Calculated properties

Calculations on anatase-type TiO2 containing 1 oxygen vacancy and 1 Ti-site Ba for every 16 formula units (lowest arrangement found, stress-free, space group P1, the ideal anatase cell's axes a ≤ b, single domain at 0 K and fixed strain) with DFT (PBEsol) (remark: the same calculation in r2SCAN+rVV10 missed its lab check; the anatase cell is partly reconstructed; functionals disagree on whether it's polar; the cell is polar, so this may be a frozen ferroelectric's response) yield an average static dielectric constant of 50.0, a static dielectric constant along a of 66.4, a static permittivity in the b direction of 54.8 and a static relative permittivity along the c axis of 28.9. Calculations on m-phase ZrO2 (P21/c) with a cerium content of 9.38% of all cations (stress-free, one quasi-random Zr29Ce3O64 cell) with DFT (LDA) yield a direction-averaged clamped-strain static permittivity of 20.7, a smallest principal static relative permittivity, strain-clamped of 17.3, an intermediate principal component of the static permittivity tensor (clamped) of 21.4 and a maximum principal static dielectric constant, strain-clamped of 23.4. With DFT (PBEsol), we obtain for Sc-Ta co-doped m-ZrO2 (P21/c), 3.12 cat% Sc and 3.12 cat% Ta (stress-free, one quasi-random Zr30ScTaO64 cell) a direction-averaged clamped-strain static permittivity of 20.8, a smallest principal static relative permittivity, strain-clamped of 16.9, an intermediate principal component of the static permittivity tensor (clamped) of 21.7 and a maximum principal static dielectric constant, strain-clamped of 23.7. Calculations on tetragonal (P42/nmc) HfO2 with Al on 6.25% of the cation sites and compensating vacancies on 1.56% of the O sites (clamped to the polar phase's (111) plane at -2% biaxial strain, in its own lowest orientation, one quasi-random Hf30Al2O63 cell) with DFT (PBEsol) (remark: the same calculation in r2SCAN+rVV10 missed its lab check; the tetragonal cell is distorted, and is tetragonal only on average) yield a direction-averaged clamped-strain static permittivity of 26.4, a zero-frequency out-of-plane permittivity, strain-clamped, with the fourfold axis roughly 55° from the film normal of 28.3, a smallest principal static relative permittivity, strain-clamped of 20.0, an intermediate principal component of the static permittivity tensor (clamped) of 26.9 and a maximum principal static dielectric constant, strain-clamped of 32.4. Calculations on vacancy-compensated Ba-doped Hf0.5Zr0.5O2 (monoclinic, P21/c) with 3.12% Ba on cation sites and 1.56% vacancies on O sites (clamped to the polar phase's (001) plane at +1% biaxial strain, in its own lowest orientation, one quasi-random Zr16Hf15BaO63 cell) with DFT (LDA) (remark: not checked against measurements) yield a direction-averaged clamped-strain static permittivity of 19.4, an out-of-plane static permittivity at fixed strain, long axis along the film normal and twofold axis in plane of 16.1, a mean high-frequency relative permittivity of 5.15, a smallest principal static relative permittivity, strain-clamped of 15.8, an intermediate principal component of the static permittivity tensor (clamped) of 21.0 and a maximum principal static dielectric constant, strain-clamped of 21.3. With DFT (LDA), we obtain for m-phase Hf0.5Zr0.5O2 (P21/c) with a germanium content of 6.25% of all cations (clamped to the polar phase's (111) plane at 0% biaxial strain, in its own lowest orientation, one quasi-random Hf15Zr15Ge2O64 cell) (remark: not checked against measurements; the monoclinic phase is strongly distorted) a direction-averaged clamped-strain static permittivity of 24.5, a low-frequency clamped dielectric constant normal to the film, long axis at about 55° and twofold axis at about 55° to the normal, normal within its acute angle of 21.5, a mean high-frequency relative permittivity of 5.11, a smallest principal static relative permittivity, strain-clamped of 16.7, an intermediate principal component of the static permittivity tensor (clamped) of 23.1 and a maximum principal static dielectric constant, strain-clamped of 33.8. With r2SCAN+rVV10, we obtain for monoclinic (P21/c) ZrO2 with La on 6.25% of the cation sites and compensating vacancies on 1.56% of the O sites (stress-free, one quasi-random Zr30La2O63 cell) a direction-averaged clamped-strain static permittivity of 20.6, a smallest principal static relative permittivity, strain-clamped of 17.1, an intermediate principal component of the static permittivity tensor (clamped) of 21.8 and a maximum principal static dielectric constant, strain-clamped of 23.0. With DFT (LDA), we obtain for a (001) rs-SrO/rs-BaO SL (1 and 1 cation planes in turn, stress-free, space group P4mm, pseudocubic axes a ≤ b, single domain at 0 K and fixed strain) (remark: not checked against measurements; functionals disagree over twofold along one direction; functionals disagree on whether it's polar; the cell is polar, so this may be a frozen ferroelectric's response) an average static dielectric constant of 32.8, a static dielectric constant perpendicular to the layers of 19.8, a static dielectric constant along a of 39.3, a static permittivity in the b direction of 39.3 and a static relative permittivity along the c axis of 19.8. With DFT (PBEsol), we obtain for Ruddlesden-Popper Sr3Ti2O7 with 2 Ti replaced by Hf per 2 formula units (lowest arrangement found, stress-free, space group Cc, the ideal Ruddlesden-Popper cell's axes a ≤ b, single domain at 0 K and fixed strain) (remark: the same calculation in r2SCAN+rVV10 missed its lab check; the cell is polar, so this may be a frozen ferroelectric's response) an average static dielectric constant of 37.7, a static dielectric constant along a of 46.4, a static permittivity in the b direction of 46.4 and a static relative permittivity along the c axis of 20.1. Calculations on polar orthorhombic (Pca21) ZrO2 with N on 1.56% of the anion sites and F on 1.56% of the anion sites (stress-free, Zr32O62NF cell) with hybrid DFT (HSE06) yield a direction-averaged clamped-strain static permittivity of 24.5, a long-axis (a) static dielectric constant, strain-clamped of 20.9, a strain-clamped static dielectric constant ε_bb of 26.1 and a κ along the polar axis c (static, fixed strain) of 26.4. With DFT (LDA), we obtain for TiO2:Gd (rutile, 2 Gd_Ti + 1 V_O in 8 f.u.) (lowest arrangement found, stress-free, space group C2, the ideal rutile cell's axes a ≤ b, single domain at 0 K and fixed strain) (remark: the same calculation in r2SCAN+rVV10 missed its lab check; undoped rutile TiO2 comes out much too soft) an average static dielectric constant of 34.3, a static dielectric constant along a of 26.7, a static permittivity in the b direction of 26.7 and a static relative permittivity along the c axis of 49.6. Calculations on the tetragonal polymorph of ZrO2 (P42/nmc) with 12.5% of its cation sites taken by Sc and 12.5% by Ta (stress-free, one quasi-random Zr24Sc4Ta4O64 cell) with DFT (PBEsol) (remark: the same calculation in r2SCAN+rVV10 missed its lab check) yield a direction-averaged clamped-strain static permittivity of 56.7, a smallest principal static relative permittivity, strain-clamped of 21.9, an intermediate principal component of the static permittivity tensor (clamped) of 58.9 and a maximum principal static dielectric constant, strain-clamped of 89.3. With hybrid DFT (HSE06), we obtain for Sn-doped t-HfO2 (P42/nmc, 12.5% Sn on cation sites) (stress-free, one quasi-random Hf28Sn4O64 cell) (remark: the same calculation in r2SCAN+rVV10 missed its lab check; the tetragonal cell is distorted, and is tetragonal only on average) a direction-averaged clamped-strain static permittivity of 36.0, a smallest principal static relative permittivity, strain-clamped of 17.0, an intermediate principal component of the static permittivity tensor (clamped) of 40.4 and a maximum principal static dielectric constant, strain-clamped of 50.6. Calculations on Ca3Hf2O7 in the Ruddlesden-Popper structure ((001) film at 0% biaxial strain, space group Cmc21, the ideal Ruddlesden-Popper cell's axes a ≤ b, single domain at 0 K and fixed strain) with DFT (PBEsol) (remark: not checked against measurements) yield an average static dielectric constant of 23.0, a static dielectric constant perpendicular to the film of 20.8, a static dielectric constant along a of 24.2, a static permittivity in the b direction of 24.2 and a static relative permittivity along the c axis of 20.8. Calculations on the polar Pca2₁ phase of HfO2 with 6.25 cat.% Si ((111) film at +2% biaxial strain, one quasi-random Hf30Si2O64 cell) with r2SCAN+rVV10 (remark: not checked against measurements; the polar phase is strongly distorted) yield a direction-averaged clamped-strain static permittivity of 26.9, an ε_zz^S (static, z along the film normal) of 25.3, a mean high-frequency relative permittivity of 4.61, a long-axis (a) static dielectric constant, strain-clamped of 19.1, a strain-clamped static dielectric constant ε_bb of 30.8 and a κ along the polar axis c (static, fixed strain) of 30.7. Calculations on Si-Ti co-doped m-ZrO2 (P21/c), 6.25 cat% Si and 6.25 cat% Ti (stress-free, one quasi-random Zr28Si2Ti2O64 cell) with DFT (r2SCAN) (remark: the monoclinic phase is strongly distorted) yield a direction-averaged clamped-strain static permittivity of 21.1, a smallest principal static relative permittivity, strain-clamped of 17.5, an intermediate principal component of the static permittivity tensor (clamped) of 21.8 and a maximum principal static dielectric constant, strain-clamped of 23.9. With DFT (PBEsol), we obtain for the polar Pca2₁ phase of ZrO2 with 9.38 cat.% Ti (stress-free, one quasi-random Zr29Ti3O64 cell) a direction-averaged clamped-strain static permittivity of 31.1, a long-axis (a) static dielectric constant, strain-clamped of 24.4, a strain-clamped static dielectric constant ε_bb of 33.8 and a κ along the polar axis c (static, fixed strain) of 35.1. With DFT (PBEsol), we obtain for t-phase Hf0.5Zr0.5O2 (P42/nmc) with 18.8% Gd (cation-site basis) and 4.69% compensating O vacancies (O-site basis) (stress-free, one quasi-random Hf13Zr13Gd6O61 cell) (remark: the same calculation in r2SCAN+rVV10 missed its lab check; the tetragonal cell is distorted, and is tetragonal only on average; nearer to cubic than to tetragonal) a direction-averaged clamped-strain static permittivity of 31.1, a smallest principal static relative permittivity, strain-clamped of 28.2, an intermediate principal component of the static permittivity tensor (clamped) of 29.7 and a maximum principal static dielectric constant, strain-clamped of 35.4. With r2SCAN+rVV10, we obtain for tetragonal (P42/nmc) ZrO2 doped with 12.5 cation% Si clustered on neighboring cation sites (stress-free, Zr28Si4O64 cell) (remark: this method missed its lab check; the tetragonal cell is distorted, and is tetragonal only on average) a direction-averaged clamped-strain static permittivity of 33.4, a smallest principal static relative permittivity, strain-clamped of 20.6, an intermediate principal component of the static permittivity tensor (clamped) of 35.8 and a maximum principal static dielectric constant, strain-clamped of 43.8. Calculations on m-phase ZrO2 (P21/c) with a titanium content of 6.25% of all cations (clamped to the polar phase's (111) plane at +1% biaxial strain, in its own lowest orientation, one quasi-random Zr30Ti2O64 cell) with DFT (r2SCAN) (remark: not checked against measurements) yield a direction-averaged clamped-strain static permittivity of 23.3, an out-of-plane static dielectric constant (constant strain, long axis ~55° and twofold axis ~55° from the film normal, normal inside the obtuse angle) of 24.9, a mean high-frequency relative permittivity of 5.15, a smallest principal static relative permittivity, strain-clamped of 19.1, an intermediate principal component of the static permittivity tensor (clamped) of 24.8 and a maximum principal static dielectric constant, strain-clamped of 25.9. With r2SCAN+rVV10, we obtain for Pca2₁ Hf0.5Zr0.5O2 with 18.8% Sm on cation sites, compensated by vacancies on 4.69% of O sites (stress-free, one quasi-random Hf13Zr13Sm6O61 cell) (remark: the polar phase is strongly distorted; a more distorted form of the stress-free polar phase is lower) a direction-averaged clamped-strain static permittivity of 26.8, a long-axis (a) static dielectric constant, strain-clamped of 21.4, a strain-clamped static dielectric constant ε_bb of 25.1 and a κ along the polar axis c (static, fixed strain) of 33.9. Calculations on monoclinic (P21/c) ZrO2 with La on 6.25% of the cation sites, compensating vacancies on 1.56% of the O sites and uncompensated vacancies on 3.12% of the O sites (stress-free, one quasi-random Zr30La2O61 cell) with DFT (LDA) (remark: not checked against measurements; the gap is narrow, which makes responses unsure) yield a direction-averaged clamped-strain static permittivity of 22.2, a mean high-frequency relative permittivity of 6.91, a smallest principal static relative permittivity, strain-clamped of 17.8, an intermediate principal component of the static permittivity tensor (clamped) of 22.7 and a maximum principal static dielectric constant, strain-clamped of 26.0. Calculations on Pca2₁ ZrO2 with 3.12% Sr on cation sites, compensated by vacancies on 1.56% of O sites ((111) film at 0% biaxial strain, one quasi-random Zr31SrO63 cell) with DFT (r2SCAN) (remark: not checked against measurements) yield a direction-averaged clamped-strain static permittivity of 26.0, an ε_zz^S (static, z along the film normal) of 26.5, a mean high-frequency relative permittivity of 4.97, a long-axis (a) static dielectric constant, strain-clamped of 22.1, a strain-clamped static dielectric constant ε_bb of 27.4 and a κ along the polar axis c (static, fixed strain) of 28.5. Calculations on the tetragonal polymorph of ZrO2 (P42/nmc) with 3.12% of its cation sites taken by Ga and 3.12% by Ta (stress-free, one quasi-random Zr30GaTaO64 cell) with r2SCAN+rVV10 (remark: this method missed its lab check; linear only in small fields) yield a direction-averaged clamped-strain static permittivity of 53.0, a smallest principal static relative permittivity, strain-clamped of 18.5, an intermediate principal component of the static permittivity tensor (clamped) of 68.3 and a maximum principal static dielectric constant, strain-clamped of 72.3.